According to r2SCAN+rVV10, tetragonal ThZrAs (I4/mmm, tetragonal) has a crystallographic density D_x of 9.30 g/cm³, a decomposition energy (negative if stable) of 59 meV per atom, an E_coh of 6.13 eV atom⁻¹ and a Fermi-level density of states of 0.56 per eV per atom. At the effective-mass theory with HSE06 parameters and dopant level level, +0.6%-strained InP with magnesium doping of 2.3×10¹³ cm⁻³ (remark: the next with an even envelope) shows a splitting ΔE to the next level of 23.1 meV. At the r²SCAN level, TiN: the TiN(001) surface with 1 Cl and 2 H added, and 1 N removed, structure 22668a shows a relative energy (starting structure = 0) of -3.61 eV. According to HSE, spinel Y2CdSe4 has a calculated E_g of 1.5 eV. According to HSE, Pb(IO3)2 (P-3) has a calculated minimum direct band gap of 4.65 eV. According to r²SCAN, ML hexagonal BN structure no. 356298 (atoms added: 2 C and 1 Si, atoms removed: 1 B and 1 N) has a relative energy (starting structure = 0) of -0.98 eV. At the r2SCAN level, magnesium-doped Cu2O with a dopant concentration of 10^19.6 cm⁻³, grown at 350 °C with anion share 1 and a hydrogen partial pressure of 10^0 bar (remark: hydrogen from H2 or its compound with the anion, whichever gives it the lower chemical potential) shows an acceptor ionization energy E_A of 0.145 eV. At the GGA-PBE level, tetragonal Y2Ru(310) surface (I4/mcm, tetragonal) shows an E_vac − E_F of 2.8 eV.